DFT results

With r2SCAN+rVV10, we obtain for RhNbGe (No. 189) an energy of formation of -0.61 eV per atom.

Calculations on the (211) surface plane of Hf3Ge (No. 86) with r2SCAN yield a work function of 4.16 eV.

With r2SCAN, we obtain for Pd2Ru9Li (No. 187) a bulk modulus of 235 GPa.

Calculations on the (001) surface plane of SiP4SeCl2 (No. 14) with r2SCAN+rVV10 yield a surface energy of 0.09 J/m².

Calculations on WBa2O5 (No. 36) with r2SCAN yield a volume of 17.9 Å³ per atom.

Calculations on Ba2NaC6S2 (No. 164) with PBEsol yield a density of 3.70 g/cm³, an energy above competing phases of 58 meV/atom and a states at Fermi level of 0.15 per eV per atom.

Calculations on TaTi3S6 (No. 148) with r2SCAN yield an energy of formation of -1.50 eV per atom.

Calculations on Ti2GeSi3 (No. 20) with isotropic Eliashberg theory in r2SCAN yield a superconducting temperature by isotropic Eliashberg theory in r2SCAN, with any correction for spin-orbit coupling of 0.0 K.

With r2SCAN+rVV10, we obtain for the (0001) surface plane of Bi2SeS2 (No. 160) a surface energy of 0.15 J/m².

With r2SCAN+rVV10, we obtain for the (130) surface plane of CuGd2CsS4 (No. 63) an ionization potential of 4.23 eV.

Calculations on ThAl2Ba3O8 (No. 4) with r2SCAN yield an energy of formation of -3.36 eV per atom.

With HSE06, we obtain for Ti3AlZn3LaO12 (No. 148) a calculated least direct gap of 3.87 eV, a calculated band gap with spin-orbit coupling of 3.86 eV, a density of 5.66 g/cm³ and an energy above competing phases of 85 meV/atom.

Calculations on ScAgSe2 (No. 164) with r2SCAN yield a density of 5.92 g/cm³, an energy above competing phases of 0 meV/atom and a cohesive energy of 4.27 eV/atom. In experiments on ScAgSe2 (orthorhombic, AgErSe2 type, P212121), the density is 5.33 g/cm³ (X-ray density).

With HSE06, we obtain for CuLiO2 (No. 166) an energy of formation of -1.06 eV per atom.

With the Boltzmann equation for a metal (on r2SCAN's electron-phonon coupling, with PBEsol's spin-orbit correction), we obtain for TaBaO3 (No. 221) (spin-orbit: if heavy) a phonon-limited resistivity at 300 K in r2SCAN, with any correction for spin-orbit coupling of 10.49 μΩ cm, a phonon-limited resistivity at 300 K along the best direction in r2SCAN, with any correction for spin-orbit coupling of 10.49 μΩ cm, a ratio of the highest to the lowest resistivity by direction in r2SCAN, with any correction for spin-orbit coupling of 1.00, a mean free path of electrons at 300 K in r2SCAN, with any correction for spin-orbit coupling of 15.4 nm, a Drude lifetime of the electrons at 300 K in r2SCAN, with any correction for spin-orbit coupling of 20.7 fs and a resistivity at 300 K of a square wire 8 nm wide in r2SCAN, with any correction for spin-orbit coupling of 22.0 μΩ cm.

Calculations on BeZrBC (No. 164) with r2SCAN yield a volume of 9.8 Å³ per atom.

Calculations on Zn3HgAg2Tl2As4Se12 (No. 1) with r2SCAN yield an energy of formation of -0.39 eV per atom.

Calculations on the (001) surface plane of PtLaSi2 (No. 63) with r2SCAN yield a work function of 3.82 eV.

Calculations on the (001) surface of GaHf4Ge3Te4 (P-42m) with r2SCAN yield a surface energy of 0.07 J/m².

Calculations on Si3P4 (No. 11) with r2SCAN yield a volume of 22.4 Å³ per atom.

Calculations on BaPd2O4 (I41/a) with r2SCAN yield an energy of formation of -1.28 eV per atom.

Calculations on stannite-type CdCu2SiTe4 (temperature: 300, mass of: Cd, mass: 52.0) with Boltzmann equation in r2SCAN, with Cd's mass set to 52 yield a share of the lattice thermal conductivity that is tunnelling between modes at 300 K by the Boltzmann equation in r2SCAN, with one element's mass changed of 1.49 %, a share of the heat-carrying phonons' scattering that is by four-phonon collisions at 300 K by the Boltzmann equation in r2SCAN, with one element's mass changed of 17.0 %, a free path beyond which half of the heat is carried at 300 K by the Boltzmann equation in r2SCAN, with one element's mass changed of 108.4 nm, a lattice thermal conductivity along a at 300 K by the Boltzmann equation in r2SCAN, with one element's mass changed of 6.21 W/(m K), a lattice thermal conductivity along b at 300 K by the Boltzmann equation in r2SCAN, with one element's mass changed of 6.21 W/(m K) and a lattice thermal conductivity along c at 300 K by the Boltzmann equation in r2SCAN, with one element's mass changed of 4.89 W/(m K).

With r2SCAN, we obtain for the (210) surface of MnNiAs (Pnma) a surface energy of 0.91 J/m².

Calculations on the (010) surface of ScZr4Os5 (C2/m) with r2SCAN yield a surface energy of 2.67 J/m².